Calculated properties

MgY2CoC in P4/mmm was studied in HISS, where its density of states within about 0.4 eV of the Fermi level equals 0.401 states/eV per atom, its shear modulus (Hill average) equals 55.08 GPa, its Young's modulus (Hill average) equals 139.4 GPa, its elastic constant C11 equals 193.9 GPa, its elastic constant C12 equals 21.77 GPa and its elastic constant C13 equals 43.97 GPa.

Within r²SCAN, a Fe dopant on a Mn site in a sheet of Mn2CoO6 (Fe doping level: 16.7%) (remark: not the ground state; doubtful) is found to have a work function of 7.81 eV.

Within vdW-DF3-opt1, a neutral O interstitial in Sc3Pd2Ni in P4/mmm (24-atom supercell) is found to have a density of states within about 0.4 eV of the Fermi level of 0.664 states/eV per atom.

SrCa5V4O14 in Amm2 was studied in PBEsol, where its volume equals 11.4 Å³/atom.

A N dopant on a Se site (site 3 of 5) in NbW3Se5Te3 in P3m1 (sublattice concentration 1/15) was studied in rVV10, where its substitution energy equals 1.09 eV.

a Sr2MgIn2(100) slab in P4/mbm (7.9 Å thick layer) was studied in r2SCAN+D3(BJ), where its density of states within about 0.2 eV of the Fermi level equals 0.727 states/eV per atom.

a CoNiCu4(010) slab in Cm (7.4 Å thick layer) was studied in PBEsol, where its density of states within about 0.2 eV of the Fermi level equals 0.852 states/eV per atom, its spin polarisation near the Fermi level equals -56.93 % and its largest spin moment on one atom equals 1.773 μB.

Sc3CoIn3Ge2 in P-62m was studied in optPBE-vdW, where its density of states within about 0.2 eV of the Fermi level equals 0.394 states/eV per atom.

Within PBEsol, As substituting for Si in Y5Si3 in P63/mcm (1 in 12) is found to have a density of states within about 0.4 eV of the Fermi level of 0.692 states/eV per atom.

Within PBEsol, Sn8Ge4Pb3Si in Pm is found to have a volume of 31.8 Å³/atom.

SmSeO3Cl in Pnma was studied in HLE17, where its net magnetic moment equals 0.83 μB/atom.

a W4Mo4Cr(100) slab in Fmmm (8.8 Å thick layer) was studied in HSE12s (remark: doubtful: it includes the strain energy of another functional's geometry), where its surface energy equals 3.59 J/m2.

A neutral vacant Ca site in Na3Ca2BiO6 in Fddd (24-atom supercell) was studied in r²SCAN, where its calculated widest gap near the Fermi level equals 3.290 eV and its calculated gap between filled and empty levels equals 0.000 eV.

Within HSE06, a K2TlBr3(010) slab in Immm (13.1 Å thick layer) is found to have an ionization energy of 6.20 eV.

Within PBEsol, Pt2NiCuAl6 in Cm is found to have a bulk modulus of 146 GPa.

a MoNi2Al(110) slab in P4/mmm (3.8 Å thick layer) was studied in MACE-MPA-0 (machine-learned potential), where its surface energy equals 1.98 J/m2.